DFT results

Sr₂MgAu₃Ge₄ (P4̄m2, #115) | r2SCAN | average Bader charge of Sr 1.43 e | average Bader charge of Mg 1.55 e | average Bader charge of Au -1.01 e | average Bader charge of Ge -0.34 e
SiTeCl (C2/m, #12) | r²SCAN+rVV10 | average Bader charge of Si 1.24 e | average Bader charge of Te -0.47 e | average Bader charge of Cl -0.77 e
Mg4Pd5Zn (P4/mmm) | r2SCAN | average Bader charge of Mg 1.58 e | average Bader charge of Pd -1.35 e | average Bader charge of Zn 0.44 e
In2ZrF6 (P-3m1) | r²SCAN+rVV10 | average Bader charge of In 0.87 e | average Bader charge of Zr 2.89 e | average Bader charge of F -0.77 e
PtV₃O₉ (C2/c, #15) | r2SCAN | average Bader charge of Pt 1.74 e | average Bader charge of V 2.26 e | average Bader charge of O -0.95 e
ZrZn₂Ga₃ (Cmmm, #65) | r2SCAN | average Bader charge of Zr 1.27 e | average Bader charge of Zn -0.07 e | average Bader charge of Ga -0.38 e
half-Heusler TiNiSn (F-43m) | r2SCAN | average Bader charge of Ti 1.40 e | average Bader charge of Ni -1.16 e | average Bader charge of Sn -0.24 e
Ba3Ir4Si16 (I4/mmm) | r2SCAN | average Bader charge of Ba 1.24 e | average Bader charge of Ir -2.04 e | average Bader charge of Si 0.28 e
Cs2Er2US6 (C2/m) | r²SCAN+rVV10 | average Bader charge of Cs 0.82 e | average Bader charge of Er 1.97 e | average Bader charge of U 2.14 e | average Bader charge of S -1.28 e
TiTe (P6₃/mmc, #194) | r2SCAN | average Bader charge of Ti 1.25 e | average Bader charge of Te -1.25 e
BaSiO3 (R-3m) | r2SCAN | average Bader charge of Ba 1.61 e | average Bader charge of Si 3.28 e | average Bader charge of O -1.63 e
Ti4Ta4W3 (C2/m) | r2SCAN | average Bader charge of Ti 0.99 e | average Bader charge of Ta -0.11 e | average Bader charge of W -1.17 e
Pd₈As (I4/mmm, #139) | r2SCAN | average Bader charge of Pd -0.03 e | average Bader charge of As 0.22 e
AuAl (Pnma, #62) | r2SCAN | average Bader charge of Au -1.88 e | average Bader charge of Al 1.88 e
NiPd2S2 (Ibam) | r2SCAN | average Bader charge of Ni 0.42 e | average Bader charge of Pd 0.26 e | average Bader charge of S -0.47 e
(NH₄)₂ReF₆ (P3̄m1, #164) | r²SCAN+rVV10 | average Bader charge of N -1.13 e | average Bader charge of H 0.51 e | average Bader charge of Re 2.51 e | average Bader charge of F -0.72 e
NbCoAl5 (P4/mmm) | r2SCAN | average Bader charge of Nb -0.14 e | average Bader charge of Co -4.07 e | average Bader charge of Al 0.84 e
PbOs(PO₄)₂ (C2/m, #12) | r2SCAN | average Bader charge of Pb 1.59 e | average Bader charge of Os 2.19 e | average Bader charge of P 3.87 e | average Bader charge of O -1.44 e
ScMnRuSi2 (I-4m2) | r2SCAN | average Bader charge of Sc 1.63 e | average Bader charge of Mn 0.38 e | average Bader charge of Ru -1.16 e | average Bader charge of Si -0.42 e
BaAlSbS4 (P21/m) | r²SCAN+rVV10 | average Bader charge of Ba 1.55 e | average Bader charge of Al 2.35 e | average Bader charge of Sb 1.30 e | average Bader charge of S -1.30 e
Co₃NiP₄ (Pm, #6) | r2SCAN | average Bader charge of Co 0.26 e | average Bader charge of Ni 0.24 e | average Bader charge of P -0.25 e
ZnAl₂SeS₃ (P1, #1) | r2SCAN | average Bader charge of Zn 0.94 e | average Bader charge of Al 2.32 e | average Bader charge of Se -1.31 e | average Bader charge of S -1.42 e
Ge₂Se₃ (R3̄m, #166) | r²SCAN+rVV10 | average Bader charge of Ge 0.83 e | average Bader charge of Se -0.55 e
Nd₃Ir (Pnma, #62) | r2SCAN | average Bader charge of Nd 0.81 e | average Bader charge of Ir -2.42 e
PbAc3Te2 (Immm) | r²SCAN+rVV10 | average Bader charge of Pb -2.04 e | average Bader charge of Ac 1.69 e | average Bader charge of Te -1.51 e
TlMo6O17 (P-3m1) | r²SCAN+U | average Bader charge of Tl 0.87 e | average Bader charge of Mo 2.76 e | average Bader charge of O -1.03 e
ordered BeSn₀.₅Ge₀.₅P₂ (I4̄, #82) | r2SCAN | average Bader charge of Be 1.60 e | average Bader charge of Sn 1.02 e | average Bader charge of Ge 0.75 e | average Bader charge of P -1.24 e
Ca₃Ga₄Al₇ (C2/m, #12) | r2SCAN | average Bader charge of Ca 1.31 e | average Bader charge of Ga -1.95 e | average Bader charge of Al 0.55 e
ScCo₄Ge₂ (P4₂/mnm, #136) | r2SCAN | average Bader charge of Sc 1.58 e | average Bader charge of Co -0.10 e | average Bader charge of Ge -0.60 e
YCuC (C2/m, #12) | r2SCAN | average Bader charge of Y 1.75 e | average Bader charge of Cu -0.57 e | average Bader charge of C -1.17 e
MgAu₈Al₂ (P1̄, #2) | r2SCAN | average Bader charge of Mg 1.65 e | average Bader charge of Au -0.71 e | average Bader charge of Al 2.02 e
C13H13FN2OS (P-1) | r²SCAN+rVV10 | average Bader charge of C 0.22 e | average Bader charge of H 0.13 e | average Bader charge of O -1.22 e | average Bader charge of N -1.31 e | average Bader charge of S -0.05 e | average Bader charge of F -0.70 e